Calculated properties

r²SCAN gives hydrogen interstitial defect in amorphous In-Sn-Zn oxide of metal composition In:Sn:Zn = 1:1:1 (in charge state -1, bonded as H–O(Sn)3 with O–Sn distances 2.15, 2.31, 2.33 Å, next O 1.48 Å from H) (remark: a learned potential made the glass; this method's wavenumbers just missed their lab check) a harmonic O–H bond-stretching wavenumber of 2194 1/cm, a r(O–H) of 1.047 Å and a net Bader charge of H of 0.63 e.
r²SCAN predicts that interstitial H in amorphous In2O3 (in cells of 150 atoms) (charge -1, as a hydroxyl whose O is bonded to In at 2.09 Å, In at 2.16 Å, with the next O 2.24 Å from H) (remark: a learned potential made the glass; this method's wavenumbers just missed their lab check) has a harmonic O–H bond-stretching wavenumber of 3692 1/cm, a r(O–H) of 0.968 Å and a net Bader charge of H of 0.58 e.